Relaxed structures from a DFT study of Cl on C's site next to Ga on Si's site in SiC (P63mc)

They can include metastable forms and reference structures, such as a clean host or a free molecule. Learned potentials proposed many of the starting structures, and made any amorphous part.

A periodic cell (C199ClGaSi199), relaxed in HSE06:
400
Lattice="15.3638 0 0 -7.6819 13.3055 0 0 0 20.1123" pbc="T T T"
Si -1.537 7.986 -0.001
Si 1.537 7.986 -0.001
Si -3.075 10.645 0.001
Si 0 10.646 -0.001
Si 3.074 10.645 0.001
C 1.647 2.728 1.835
C 13.717 2.728 1.835
C 7.682 13.177 1.833
C 3.075 0.005 1.88
C 6.147 0.001 1.885
C 9.217 0.001 1.885
C 12.289 0.005 1.88
C 4.633 2.666 1.881
C 7.682 2.663 1.881
C 10.731 2.666 1.881
C 0 5.324 1.891
C 3.088 5.343 1.882
C 6.149 5.324 1.88
C 9.214 5.324 1.88
C 12.276 5.343 1.882
C -1.537 7.987 1.886
C 1.537 7.987 1.886
C 4.612 7.985 1.882
C 7.682 7.974 1.871
C 10.752 7.984 1.882
C -3.075 10.645 1.887
C 0 10.646 1.886
C 3.074 10.645 1.887
C 6.138 10.624 1.879
C 9.226 10.624 1.879
Ga 0 1.77 2.157
Si 3.096 1.785 2.489
Si 6.155 1.774 2.508
Si 9.209 1.775 2.508
Si 12.268 1.785 2.489
Si 4.618 4.441 2.507
Si 7.682 4.436 2.51
Si 10.746 4.441 2.507
Si -1.56 4.453 2.489
Si 1.559 4.453 2.489
Si -3.081 7.109 2.51
Si 0 7.103 2.513
Si 3.081 7.109 2.51
Si 6.147 7.097 2.511
Si 9.216 7.097 2.511
Si 7.682 9.742 2.508
Si -4.611 9.751 2.523
Si -1.538 9.762 2.515
Si 1.538 9.762 2.515
Si 4.611 9.751 2.523
Si -6.14 12.396 2.499
Si -3.074 12.419 2.514
Si 0 12.418 2.513
Si 3.074 12.419 2.514
Si 6.14 12.396 2.5
C 3.099 1.778 4.402
C 6.156 1.771 4.404
C 9.208 1.771 4.404
C 12.264 1.778 4.402
C 4.615 4.439 4.405
C 7.682 4.434 4.405
C 10.749 4.439 4.405
C -1.551 4.473 4.401
C 1.55 4.473 4.401
C -3.077 7.111 4.404
C 0 7.103 4.406
C 3.076 7.111 4.404
C 6.143 7.09 4.405
C 9.22 7.09 4.405
C -4.611 9.748 4.413
C 4.611 9.748 4.413
C 7.682 9.715 4.387
C -1.537 9.762 4.406
C 1.537 9.762 4.406
C -6.09 12.402 4.378
C -3.069 12.422 4.406
C 0 12.419 4.406
C 3.069 12.422 4.406
C 6.09 12.402 4.378
Cl 0 1.763 4.509
Si 4.648 2.67 5.033
Si 7.682 2.663 5.029
Si 10.716 2.67 5.033
Si 0 5.345 5.037
Si 6.151 5.327 5.03
Si 9.212 5.327 5.03
Si 3.103 5.361 5.033
Si 12.26 5.362 5.033
Si -4.615 7.99 5.03
Si -1.539 7.994 5.028
Si 1.539 7.994 5.028
Si 4.614 7.99 5.03
Si 7.682 7.971 5.026
Si -3.082 10.641 5.028
Si 0 10.647 5.028
Si 3.082 10.642 5.028
Si -4.605 13.294 5.032
Si -1.534 13.3 5.029
Si 1.534 13.3 5.029
Si 4.605 13.295 5.032
Si 1.822 2.836 5.147
Si 13.542 2.836 5.147
Si 6.178 10.631 5.059
Si 9.185 10.631 5.059
Si 7.682 12.62 5.283
C 3.071 0 6.916
C 6.146 0.001 6.915
C 9.217 0.001 6.915
C 12.292 0 6.916
C 1.559 2.681 6.945
C 4.618 2.663 6.919
C 7.682 2.661 6.915
C 10.746 2.663 6.919
C 13.804 2.681 6.945
C 0 5.328 6.916
C 3.079 5.329 6.918
C 6.147 5.321 6.917
C 9.216 5.321 6.917
C 12.284 5.329 6.918
C -1.537 7.986 6.914
C 1.537 7.986 6.914
C 4.607 7.975 6.917
C 7.682 7.98 6.917
C 10.757 7.975 6.917
C -6.11 10.613 6.945
C -3.067 10.646 6.914
C 0 10.646 6.914
C 3.067 10.646 6.914
C 6.11 10.613 6.945
C 0 0.027 6.984
Si 4.612 0.884 7.546
Si 7.682 0.886 7.545
Si 10.752 0.884 7.546
Si 6.153 3.551 7.549
Si 9.211 3.551 7.549
Si -1.541 6.219 7.547
Si 1.541 6.219 7.547
Si 4.616 6.214 7.548
Si 7.682 6.212 7.545
Si 10.748 6.214 7.548
Si -3.078 8.873 7.543
Si 0 8.874 7.543
Si 3.078 8.873 7.543
Si -1.536 11.531 7.541
Si 1.536 11.531 7.541
Si 7.682 11.494 7.499
Si 1.54 0.884 7.558
Si 13.824 0.884 7.557
Si 0 3.563 7.554
Si 3.106 3.569 7.576
Si 12.257 3.569 7.576
Si 6.137 8.86 7.556
Si 9.227 8.86 7.556
Si -4.605 11.518 7.552
Si 4.605 11.518 7.552
C 1.541 0.89 9.442
C 4.61 0.888 9.437
C 7.682 0.887 9.436
C 10.753 0.888 9.437
C 13.822 0.89 9.442
C 0 3.548 9.436
C 6.147 3.548 9.439
C 9.217 3.548 9.439
C -1.537 6.21 9.436
C 1.537 6.21 9.436
C 4.61 6.209 9.439
C 7.682 6.206 9.438
C 10.754 6.209 9.439
C -3.074 8.871 9.436
C 0 8.871 9.434
C 3.074 8.871 9.436
C 6.146 8.861 9.445
C 9.217 8.861 9.445
C -4.608 11.533 9.442
C -1.536 11.531 9.434
C 1.536 11.531 9.434
C 4.607 11.533 9.442
C 7.682 11.517 9.43
C 3.079 3.553 9.451
C 12.285 3.553 9.451
Si 7.682 13.291 10.046
Si 1.538 2.659 10.062
Si 4.615 2.659 10.064
Si 7.682 2.66 10.059
Si 10.748 2.659 10.064
Si 13.825 2.659 10.062
Si -3.076 5.328 10.065
Si 0 5.325 10.059
Si 3.075 5.328 10.065
Si 6.147 5.323 10.059
Si 9.217 5.323 10.059
Si -4.611 7.984 10.06
Si -1.537 7.987 10.057
Si 1.537 7.987 10.057
Si 4.61 7.984 10.06
Si 7.682 7.98 10.063
Si -3.073 10.645 10.057
Si 0 10.646 10.056
Si 3.073 10.645 10.057
Si 6.151 10.642 10.054
Si 9.213 10.642 10.054
Si -4.607 13.304 10.062
Si -1.536 13.304 10.056
Si 1.535 13.304 10.056
Si 4.606 13.304 10.062
C 0 -0.001 11.938
C 3.074 0 11.946
C 6.146 -0.001 11.942
C 9.218 -0.001 11.942
C 12.29 0 11.946
C -1.536 2.662 11.944
C 1.536 2.662 11.944
C 4.61 2.661 11.946
C 7.682 2.661 11.943
C 10.753 2.661 11.946
C -3.072 5.324 11.946
C 0 5.323 11.942
C 3.072 5.324 11.946
C 6.145 5.322 11.944
C 9.218 5.322 11.944
C -4.608 7.983 11.944
C -1.536 7.984 11.942
C 1.536 7.984 11.942
C 4.608 7.983 11.944
C 7.682 7.981 11.947
C -6.144 10.643 11.943
C -3.071 10.644 11.943
C 0 10.644 11.942
C 3.071 10.644 11.943
C 6.144 10.643 11.943
Si 0 1.771 12.569
Si 3.073 1.773 12.572
Si 6.147 1.772 12.571
Si 9.217 1.772 12.571
Si 12.291 1.773 12.572
Si -1.536 4.436 12.572
Si 1.536 4.436 12.572
Si 4.61 4.436 12.572
Si 7.682 4.435 12.571
Si 10.754 4.436 12.572
Si -3.072 7.099 12.572
Si 0 7.098 12.571
Si 3.072 7.099 12.572
Si 6.145 7.097 12.572
Si 9.219 7.097 12.572
Si -4.609 9.758 12.57
Si -1.536 9.758 12.571
Si 1.536 9.758 12.571
Si 4.609 9.758 12.57
Si 7.682 9.758 12.57
Si -6.146 12.417 12.569
Si -3.072 12.418 12.572
Si 0 12.418 12.571
Si 3.072 12.418 12.572
Si 6.146 12.417 12.569
C 0 1.774 14.461
C 3.073 1.775 14.462
C 6.147 1.773 14.461
C 9.217 1.773 14.461
C 12.291 1.775 14.462
C -1.536 4.436 14.462
C 1.536 4.436 14.462
C 4.609 4.436 14.461
C 7.682 4.435 14.462
C 10.755 4.436 14.461
C -3.072 7.098 14.461
C 0 7.097 14.462
C 3.071 7.098 14.461
C 6.144 7.096 14.462
C 9.219 7.096 14.462
C -4.607 9.757 14.46
C -1.536 9.758 14.463
C 1.535 9.758 14.463
C 4.607 9.757 14.46
C 7.682 9.757 14.46
C -6.145 12.419 14.46
C -3.072 12.418 14.463
C 0 12.418 14.462
C 3.072 12.418 14.462
C 6.145 12.419 14.46
Si 0 -0.001 15.081
Si 3.073 -0.001 15.081
Si 6.146 -0.001 15.083
Si 9.218 -0.001 15.083
Si 12.291 -0.001 15.081
Si -1.536 2.661 15.081
Si 1.536 2.661 15.081
Si 4.611 2.66 15.079
Si 7.682 2.66 15.081
Si 10.753 2.66 15.079
Si -3.073 5.325 15.079
Si 0 5.324 15.083
Si 3.073 5.325 15.079
Si 6.145 5.323 15.081
Si 9.218 5.323 15.081
Si -4.608 7.984 15.082
Si -1.536 7.985 15.084
Si 1.536 7.985 15.084
Si 4.608 7.984 15.082
Si 7.682 7.984 15.081
Si -6.144 10.643 15.078
Si -3.072 10.644 15.083
Si 0 10.645 15.084
Si 3.072 10.644 15.083
Si 6.144 10.643 15.078
C 3.073 0 16.967
C 6.146 0 16.968
C 9.218 0 16.968
C 12.29 0 16.967
C -1.538 2.663 16.967
C 1.538 2.663 16.967
C 4.613 2.66 16.961
C 7.682 2.66 16.966
C 10.75 2.661 16.961
C -3.074 5.327 16.962
C 0 5.324 16.968
C 3.073 5.327 16.962
C 6.145 5.322 16.965
C 9.218 5.322 16.965
C -4.608 7.984 16.966
C -1.536 7.984 16.97
C 1.536 7.984 16.97
C 4.608 7.984 16.966
C 7.682 7.983 16.965
C -6.142 10.642 16.961
C -3.072 10.645 16.969
C 0 10.645 16.97
C 3.072 10.645 16.969
C 6.142 10.642 16.961
C -7.682 13.304 16.966
Si 1.537 0.887 17.594
Si 4.61 0.888 17.594
Si 7.682 0.887 17.597
Si 10.754 0.888 17.594
Si 13.827 0.887 17.594
Si 0 3.55 17.594
Si 6.147 3.549 17.593
Si 9.217 3.549 17.593
Si 3.081 3.554 17.581
Si 12.282 3.554 17.581
Si -1.537 6.211 17.596
Si 1.537 6.211 17.596
Si 4.611 6.212 17.593
Si 7.682 6.209 17.592
Si 10.753 6.212 17.593
Si -3.073 8.871 17.598
Si 0 8.871 17.599
Si 3.073 8.871 17.598
Si 6.145 8.87 17.593
Si 9.219 8.87 17.593
Si -4.61 11.531 17.596
Si -1.537 11.532 17.599
Si 1.537 11.532 17.599
Si 4.609 11.531 17.596
Si 7.682 11.521 17.582
C 1.536 0.888 19.486
C 4.611 0.89 19.485
C 7.682 0.888 19.488
C 10.752 0.89 19.485
C 13.828 0.888 19.486
C 0 3.55 19.488
C 3.095 3.562 19.463
C 6.15 3.55 19.484
C 9.214 3.55 19.484
C 12.269 3.562 19.463
C -1.538 6.21 19.49
C 1.538 6.211 19.49
C 4.613 6.213 19.484
C 7.682 6.207 19.481
C 10.75 6.213 19.484
C -3.073 8.871 19.49
C 0 8.871 19.491
C 3.073 8.871 19.49
C 6.145 8.866 19.482
C 9.219 8.866 19.482
C -4.61 11.531 19.488
C -1.537 11.532 19.491
C 1.537 11.532 19.491
C 4.61 11.531 19.488
C 7.682 11.506 19.461
Si 3.074 0.001 20.106
Si 6.146 0.001 20.11
Si 9.218 0.001 20.11
Si 12.289 0.002 20.106
Si 1.57 2.681 20.077
Si 4.619 2.665 20.103
Si 7.682 2.662 20.107
Si 10.745 2.665 20.103
Si 13.793 2.681 20.077
Si 0 5.324 20.109
Si 3.081 5.33 20.104
Si 6.148 5.324 20.105
Si 9.216 5.324 20.106
Si 12.282 5.33 20.104
Si -4.612 7.985 20.109
Si 4.611 7.985 20.109
Si 7.682 7.98 20.103
Si 6.144 10.635 20.108
Si 9.219 10.635 20.108
Si 7.682 13.265 20.08

A periodic cell (C199ClGaSi199, charge +2), relaxed in DD-r2SCAN (15.1% exact exchange):
400
Lattice="15.3472 0 0 -7.6736 13.291 0 0 0 20.0951" pbc="T T T"
C 1.646 2.721 1.837
C 13.701 2.721 1.837
Cl 7.673 13.233 1.807
C 3.096 0.005 1.88
C 6.151 0.006 1.88
C 9.195 0.006 1.88
C 12.251 0.005 1.88
C 4.625 2.659 1.883
C 7.673 2.662 1.883
C 10.722 2.659 1.883
C 0 5.312 1.884
C 3.093 5.341 1.877
C 6.144 5.32 1.881
C 9.203 5.32 1.881
C 12.254 5.341 1.877
C -1.535 7.973 1.883
C 1.534 7.973 1.883
C 4.605 7.967 1.879
C 7.673 7.98 1.884
C 10.741 7.967 1.879
C -6.126 10.609 1.88
C -3.064 10.631 1.884
C 0 10.633 1.883
C 3.064 10.631 1.884
C 6.125 10.609 1.88
Si 3.094 1.8 2.525
Si 6.15 1.779 2.516
Si 9.197 1.779 2.516
Si 12.253 1.8 2.525
Si 4.614 4.436 2.513
Si 7.673 4.432 2.514
Si 10.732 4.436 2.513
Si -1.576 4.466 2.503
Si 1.575 4.466 2.503
Si -3.072 7.093 2.515
Si 0 7.086 2.515
Si 3.071 7.093 2.515
Si 6.14 7.084 2.516
Si 9.207 7.084 2.516
Si -4.573 9.706 2.519
Si -1.526 9.74 2.516
Si 1.525 9.74 2.516
Si 4.572 9.706 2.519
Si 7.673 9.73 2.536
Si -3.018 12.4 2.519
Si 0 12.402 2.516
Si 3.018 12.4 2.519
Si -5.844 12.237 2.634
Si 5.843 12.237 2.634
Ga 0 2.152 2.651
C 3.07 1.773 4.412
C 6.14 1.772 4.405
C 9.206 1.772 4.405
C 12.277 1.773 4.412
C -1.538 4.425 4.4
C 1.538 4.425 4.4
C 4.606 4.431 4.403
C 7.673 4.43 4.403
C 10.741 4.431 4.403
C -3.069 7.087 4.403
C 0 7.086 4.403
C 3.069 7.087 4.403
C 6.138 7.088 4.404
C 9.208 7.088 4.404
C -4.602 9.741 4.406
C -1.534 9.744 4.403
C 1.533 9.744 4.403
C 4.601 9.741 4.406
C 7.673 9.745 4.415
C -6.123 12.393 4.425
C -3.064 12.404 4.405
C 0 12.403 4.404
C 3.064 12.404 4.405
C 6.123 12.393 4.425
C 0 1.775 4.54
Si 0 0.008 5.049
Si 6.146 0.004 5.033
Si 9.2 0.004 5.033
Si 4.611 2.663 5.033
Si 7.673 2.66 5.03
Si 10.736 2.663 5.033
Si 0 5.314 5.024
Si 3.071 5.314 5.03
Si 6.14 5.314 5.029
Si 9.207 5.314 5.029
Si 12.275 5.314 5.03
Si -1.534 7.971 5.028
Si 1.533 7.971 5.028
Si 4.601 7.964 5.033
Si 7.673 7.961 5.035
Si 10.745 7.964 5.033
Si -3.062 10.628 5.034
Si 0 10.631 5.03
Si 3.061 10.628 5.034
Si 3.096 0.016 5.054
Si 12.25 0.016 5.054
Si 1.547 2.664 5.073
Si 13.8 2.664 5.073
Si 6.134 10.603 5.058
Si 9.212 10.603 5.058
C 3.072 -0.001 6.92
C 6.139 0 6.911
C 9.207 0 6.911
C 12.275 -0.001 6.92
C 1.546 2.664 6.94
C 4.606 2.659 6.913
C 7.673 2.658 6.91
C 10.741 2.659 6.913
C 13.801 2.664 6.94
C 0 5.313 6.908
C 3.07 5.315 6.911
C 6.139 5.316 6.91
C 9.208 5.316 6.91
C 12.276 5.315 6.911
C -4.604 7.973 6.911
C -1.535 7.973 6.909
C 1.534 7.973 6.909
C 4.604 7.973 6.911
C 7.673 7.973 6.913
C -3.069 10.631 6.911
C 0 10.632 6.909
C 3.068 10.631 6.911
C 6.137 10.628 6.922
C 9.21 10.628 6.922
C 7.673 13.276 6.918
Si 4.61 0.89 7.547
Si 7.673 0.888 7.542
Si 10.737 0.89 7.547
Si 6.141 3.545 7.542
Si 9.206 3.545 7.542
Si -1.535 6.201 7.54
Si 1.534 6.201 7.54
Si 4.604 6.2 7.542
Si 7.673 6.199 7.542
Si 10.743 6.2 7.542
Si -3.068 8.857 7.541
Si 0 8.859 7.54
Si 3.067 8.857 7.541
Si 6.137 8.852 7.548
Si 9.21 8.852 7.548
Si -4.599 11.516 7.548
Si -1.533 11.518 7.541
Si 1.532 11.518 7.541
Si 4.599 11.516 7.548
Si 1.536 0.887 7.552
Si 13.81 0.887 7.552
Si 0 3.548 7.553
Si 3.077 3.549 7.555
Si 12.269 3.549 7.555
Si 7.673 11.511 7.555
C 1.534 0.884 9.434
C 4.604 0.886 9.432
C 7.673 0.886 9.428
C 10.742 0.886 9.432
C 13.813 0.884 9.434
C 0 3.545 9.436
C 3.073 3.546 9.438
C 6.14 3.544 9.429
C 9.207 3.544 9.429
C 12.273 3.546 9.438
C -1.535 6.202 9.427
C 1.535 6.202 9.427
C 4.604 6.202 9.428
C 7.673 6.202 9.429
C 10.742 6.202 9.428
C -3.069 8.86 9.428
C 0 8.86 9.427
C 3.069 8.86 9.428
C 6.138 8.859 9.432
C 9.208 8.859 9.432
C -4.604 11.518 9.431
C -1.535 11.519 9.428
C 1.534 11.519 9.428
C 4.603 11.518 9.431
C 7.673 11.515 9.436
Si 6.14 -0.001 10.05
Si 9.207 -0.001 10.05
Si 7.673 2.659 10.05
Si 6.139 5.316 10.05
Si 9.208 5.316 10.05
Si -4.603 7.973 10.05
Si -1.534 7.974 10.048
Si 1.534 7.974 10.048
Si 4.602 7.973 10.05
Si -3.067 10.631 10.049
Si 0 10.632 10.049
Si 3.067 10.631 10.049
Si 3.071 -0.001 10.052
Si 12.276 -0.001 10.052
Si -1.536 2.66 10.053
Si 1.536 2.66 10.053
Si 4.607 2.66 10.053
Si 10.74 2.66 10.053
Si -3.071 5.318 10.052
Si 0 5.319 10.05
Si 3.07 5.318 10.052
Si 7.673 7.972 10.051
Si -6.137 10.63 10.053
Si 6.137 10.63 10.053
Si -7.674 13.289 10.054
C 0 0 11.936
C 3.07 0 11.935
C 6.14 0 11.932
C 9.207 0 11.932
C 12.277 0 11.935
C -1.535 2.658 11.935
C 1.535 2.658 11.935
C 4.606 2.658 11.934
C 7.673 2.658 11.932
C 10.741 2.658 11.934
C -3.07 5.318 11.933
C 0 5.318 11.932
C 3.07 5.318 11.933
C 6.139 5.317 11.932
C 9.208 5.317 11.932
C -4.604 7.974 11.932
C -1.535 7.975 11.931
C 1.534 7.975 11.931
C 4.603 7.974 11.932
C 7.673 7.974 11.933
C -6.138 10.633 11.935
C -3.068 10.632 11.931
C 0 10.633 11.931
C 3.068 10.632 11.931
C 6.138 10.633 11.935
Si 0 1.773 12.558
Si 3.072 1.774 12.557
Si 6.14 1.772 12.559
Si 9.206 1.772 12.559
Si 12.275 1.774 12.557
Si -1.535 4.434 12.556
Si 1.535 4.434 12.556
Si 4.605 4.432 12.559
Si 7.673 4.431 12.559
Si 10.742 4.432 12.559
Si -3.069 7.09 12.558
Si 0 7.09 12.558
Si 3.068 7.09 12.558
Si 6.138 7.088 12.559
Si 9.209 7.088 12.559
Si -4.601 9.745 12.556
Si -1.534 9.746 12.558
Si 1.533 9.746 12.558
Si 4.601 9.745 12.556
Si 7.673 9.745 12.556
Si -6.139 12.405 12.558
Si -3.067 12.404 12.556
Si 0 12.404 12.558
Si 3.066 12.404 12.556
Si 6.138 12.405 12.558
C 3.071 1.774 14.447
C 6.14 1.772 14.449
C 9.207 1.772 14.449
C 12.276 1.774 14.447
C -1.535 4.435 14.446
C 1.534 4.435 14.446
C 4.604 4.432 14.449
C 7.673 4.431 14.449
C 10.742 4.432 14.449
C -3.069 7.091 14.448
C 0 7.091 14.449
C 3.068 7.091 14.448
C 6.138 7.089 14.449
C 9.208 7.089 14.449
C -4.6 9.746 14.445
C -1.534 9.747 14.449
C 1.533 9.747 14.449
C 4.6 9.746 14.445
C 7.673 9.746 14.447
C -3.066 12.403 14.446
C 0 12.404 14.449
C 3.065 12.403 14.446
C 0 1.773 14.454
C -6.139 12.406 14.454
C 6.139 12.406 14.454
Si 0 0.002 15.06
Si 3.078 0.001 15.053
Si 6.141 0.001 15.065
Si 9.205 0.001 15.065
Si 12.269 0.001 15.053
Si -1.539 2.667 15.054
Si 1.538 2.667 15.054
Si 4.608 2.66 15.063
Si 7.673 2.659 15.067
Si 10.739 2.66 15.063
Si -3.071 5.32 15.064
Si 0 5.32 15.065
Si 3.071 5.32 15.064
Si 6.139 5.317 15.067
Si 9.207 5.317 15.067
Si -4.603 7.974 15.065
Si -1.534 7.976 15.067
Si 1.534 7.976 15.067
Si 4.603 7.974 15.065
Si 7.673 7.973 15.065
Si -6.134 10.627 15.052
Si -3.066 10.632 15.064
Si 0 10.633 15.067
Si 3.065 10.632 15.064
Si 6.133 10.627 15.052
C -1.54 2.673 16.94
C 1.54 2.673 16.94
C 4.608 2.66 16.949
C 10.738 2.66 16.949
C -3.071 5.323 16.948
C 3.071 5.323 16.948
C -6.129 10.625 16.939
C 6.128 10.625 16.939
C -4.591 13.289 16.941
C 4.59 13.289 16.941
C 0 0.002 16.989
C 6.141 0 16.953
C 9.205 0 16.953
C 7.673 2.66 16.953
C 0 5.319 16.952
C 6.14 5.318 16.953
C 9.207 5.318 16.953
C -4.603 7.976 16.952
C -1.534 7.976 16.954
C 1.534 7.976 16.954
C 4.602 7.976 16.952
C 7.673 7.975 16.953
C -3.067 10.633 16.952
C 0 10.633 16.954
C 3.067 10.633 16.952
Si 1.579 0.914 17.526
Si 13.768 0.914 17.526
Si 7.673 11.47 17.522
Si 4.615 0.891 17.575
Si 7.673 0.889 17.578
Si 10.731 0.891 17.575
Si 6.142 3.547 17.578
Si 9.205 3.547 17.578
Si 0 3.553 17.573
Si 3.082 3.557 17.569
Si 12.264 3.557 17.569
Si -1.536 6.205 17.579
Si 1.535 6.205 17.579
Si 4.606 6.204 17.576
Si 7.673 6.202 17.579
Si 10.741 6.204 17.576
Si -3.067 8.859 17.578
Si 0 8.861 17.581
Si 3.067 8.859 17.578
Si 6.135 8.852 17.574
Si 9.211 8.852 17.574
Si -4.596 11.516 17.567
Si -1.532 11.519 17.579
Si 1.531 11.519 17.579
Si 4.596 11.516 17.567
C 1.564 0.904 19.437
C 13.783 0.904 19.437
C 7.673 11.487 19.431
C 4.606 0.888 19.472
C 7.673 0.89 19.47
C 10.741 0.888 19.472
C 0 3.545 19.468
C 6.141 3.547 19.471
C 9.205 3.547 19.471
C 3.082 3.553 19.453
C 12.264 3.553 19.453
C -1.536 6.203 19.472
C 1.536 6.203 19.472
C 4.609 6.207 19.467
C 7.673 6.207 19.472
C 10.738 6.207 19.467
C -3.069 8.861 19.472
C 0 8.861 19.473
C 3.069 8.861 19.472
C 6.139 8.863 19.471
C 9.208 8.863 19.471
C -4.6 11.519 19.466
C -1.534 11.52 19.473
C 1.533 11.52 19.473
C 4.599 11.519 19.466
Si 0 0.005 19.575
Si 6.145 0.001 20.089
Si 9.202 0.001 20.089
Si -1.551 2.692 20.081
Si 1.55 2.692 20.081
Si 4.61 2.666 20.092
Si 7.673 2.662 20.093
Si 10.737 2.666 20.092
Si 0 5.322 20.093
Si 3.077 5.325 20.086
Si 6.141 5.319 20.091
Si 9.206 5.319 20.091
Si 12.27 5.325 20.086
Si -4.601 7.972 20.088
Si -1.533 7.974 20.093
Si 1.533 7.974 20.093
Si 4.601 7.972 20.088
Si 7.673 7.974 20.092
Si -6.118 10.625 20.073
Si -3.059 10.628 20.09
Si 0 10.631 20.093
Si 3.058 10.628 20.09
Si 6.118 10.625 20.073
Si -4.586 13.282 20.076
Si 4.585 13.282 20.076
